Calculated properties

Formula, Symmetry, Method, Result
TiSbS4, C2/m, r2SCAN+rVV10, unscreened plasma energy of free electrons 2.86 eV; least unscreened plasma energy over polarisations 0.97 eV; lowest plasmon 0.88 eV; interband onset 0.89 eV; width of clear window above plasmon 0.00 eV; sunlight absorbed by an opaque piece 66 %
LaYRh2, P4/mmm, r2SCAN, nearest neighbours (Y–Rh) 2.96 Å; nearest neighbours (La–Rh) 3.10 Å
Sr2NiPaO6, C2/m, HSE06, computed least direct gap 2.03 eV; computed band gap with spin-orbit coupling 1.69 eV
Ag2Mo2O7, C2/m, r2SCAN shifted to the HSE06 gap, onset of direct absorption at 1 per μm 3.33 eV; computed onset above band gap 0.09 eV; onset of direct absorption at 10 per μm 3.45 eV; direct absorption at 589 nm 0.00 per μm; efficiency of an ideal solar cell 0.5 μm thick by direct absorption 2.1 %
LiLa4CuO8, Cmmm, GW (G0W0@r2SCAN), computed least direct gap 2.79 eV; quasiparticle weight at valence top 0.73; quasiparticle weight at conduction bottom 0.72; computed band gap with spin-orbit coupling 2.67 eV; computed least direct gap with spin-orbit coupling 2.79 eV
SrPuGe, P4/nmm, r2SCAN, states at the Fermi level 1.01 per eV per atom
LaHfPt, P4/nmm, r2SCAN, plasma frequency 4.19 eV; rms Fermi velocity 4.81 ×10⁵ m/s; resistivity times mean free path 14.0 ×10⁻¹⁶ Ω m²; lowest plasma frequency 3.83 eV; highest plasma frequency 4.82 eV; resistivity times mean free path along best axis 11.0 ×10⁻¹⁶ Ω m²
Na4RuH6, R-3c, r2SCAN, bulk modulus 24 GPa